Simulation summary

Task: estimate the HSE06 result for a H–Fe defect pair (H_i–Fe_i) in Si (elemental silicon) (net spin moment: 3 μB for charge +2, 2 μB for charge +1, metastable defect configuration for charge +2).
Answer: mass-weighted displacement ΔQ between the charge states (+2/+1) 1.96 amu^½ Å and largest displacement of an atom between the charge states (+2/+1) 0.28 Å

Q: What does HISS give for a Na substitutional on Ga (NaGa) in GaN (gallium mononitride) (spin state with total moment 2 μB for defect charge 0 and 1 μB for defect charge -1)?
A: The mass-weighted displacement ΔQ between the charge states (0/-1) is 1.83 amu^½ Å and the largest displacement of an atom between the charge states (0/-1) is 0.12 Å.

Task: estimate the r2SCAN result for an Ir substitutional on Hf (IrHf) in monoclinic hafnium(IV) oxide (spin state with total moment 1 μB for defect charge -2 and 0 μB for defect charge -3) (remark: one charge is never the lowest (negative U)).
Answer: mass-weighted displacement ΔQ between the charge states (-2/-3) 2.57 amu^½ Å and largest displacement of an atom between the charge states (-2/-3) 0.11 Å

Q: What does HISS give for a N substitutional on O (NO) in InGaZnO4 (indium gallium zinc oxide) in No. 10 (cation-ordered cell, O site with 3 In + 1 Zn neighbours and average bond length 2.12 Å, M = 0 μB at charge +5, M = 1 μB at charge +4) (remark: it has rearranged away from the named sites; an unsure charge correction)?
A: The mass-weighted displacement ΔQ between the charge states (+5/+4) is 3.69 amu^½ Å and the largest displacement of an atom between the charge states (+5/+4) is 0.17 Å.

Task: estimate the DD-r²SCAN result for a Rh substitutional on Si (RhSi) in beta-trisilicon tetranitride (net spin moment: 3 μB for charge -2, 2 μB for charge -3, metastable defect configuration for charge -3) (remark: one charge is never the lowest (negative U)).
Answer: mass-weighted displacement ΔQ between the charge states (-2/-3) 2.86 amu^½ Å and largest displacement of an atom between the charge states (-2/-3) 0.25 Å

Q: What does r2SCAN give for a vacancy on the Si sublattice (VSi) in 3C-carborundum (spin state with total moment 1 μB for defect charge +1 and 0 μB for defect charge 0) (remark: the same atoms are lower as another defect; may be a broken-symmetry spin state; the spin is unsure; one charge would lose its carrier to a band; depends on the cell's size)?
A: The mass-weighted displacement ΔQ between the charge states (+1/0) is 0.34 amu^½ Å and the largest displacement of an atom between the charge states (+1/0) is 0.03 Å.

Q: What does HSE06 give for a near-interface O vacancy in SiO2/4H-SiC(1-100) (distance to interface 2 = 2.6 Å, in a-SiO2, Si coordination number 2) (remark: one site in one model; this method missed its lab check; includes rebonding)?
A: The mass-weighted displacement ΔQ between the charge states (+2/0) is 8.4 amu^½ Å.

Q: What does DD-r²SCAN give for a S substitutional on O (SO) in monoclinic zirconium(IV) oxide in No. 14 (3-fold Zr-coordinated O site, mean distance 2.09 Å, total magnetic moment 0 μB for q = +4 and 1 μB for q = +3) (remark: it has rearranged away from the named sites; one charge is never the lowest (negative U))?
A: The mass-weighted displacement ΔQ between the charge states (+4/+3) is 5.03 amu^½ Å and the largest displacement of an atom between the charge states (+4/+3) is 0.62 Å.

Task: estimate the r2SCAN result for a vacancy on the O sublattice (VO) in sapphire (aluminum(III) oxide) (spin state with total moment 1 μB for defect charge +1 and 0 μB for defect charge 0).
Answer: mass-weighted displacement ΔQ between the charge states (+1/0) 1.87 amu^½ Å and largest displacement of an atom between the charge states (+1/0) 0.21 Å

Q: What does DD-r²SCAN give for a vacancy on the Si sublattice (VSi) in α-quartz silicon(IV) oxide in No. 154 (spin state with total moment 0 μB for defect charge -2 and 1 μB for defect charge -3) (remark: an unsure charge correction)?
A: The mass-weighted displacement ΔQ between the charge states (-2/-3) is 9.83 amu^½ Å and the largest displacement of an atom between the charge states (-2/-3) is 1.51 Å.